rhombohedral ScRbS2 (R-3m), conduction-band electrons
functional: HSE06 + spin-orbit coupling
Seebeck coefficient at 900 K (doping 1e+18 per cm³): -702 μV/K
Seebeck coefficient at 900 K (doping 1e+19 per cm³): -504 μV/K
Seebeck coefficient at 900 K (doping 1e+20 per cm³): -309 μV/K
Seebeck coefficient at 900 K (doping 1e+21 per cm³): -134 μV/K

hexagonal Ga3Ir2Ti3 (P-62m)
functional: DFT-r2SCAN
electron phonon coupling lambda: 0.31
three lowest branches share of lambda: 28 %
superconducting temperature: 0.00 K
superconducting temperature anisotropic: 0.00 K
Sommerfeld coefficient with phonon enhancement: 6.1 mJ/(K² mol of formula units)
states of both spins at Fermi level: 0.24 per eV per atom

cubic Ga4Cr (Im-3m), holes
functional: HSE06 + spin-orbit coupling
highest power factor over relaxation time (300 K): 8.1 ×10¹⁰ W/(m K² s)
highest power factor over relaxation time (600 K): 29 ×10¹⁰ W/(m K² s)
highest power factor over relaxation time (900 K): 54 ×10¹⁰ W/(m K² s)

ilmenite NaSbO3 (R-3), electrons
functional: HSE06 + spin-orbit coupling
highest power factor over relaxation time (300 K): 2.7 ×10¹⁰ W/(m K² s)
highest power factor over relaxation time (600 K): 7.5 ×10¹⁰ W/(m K² s)
highest power factor over relaxation time (900 K): 13 ×10¹⁰ W/(m K² s)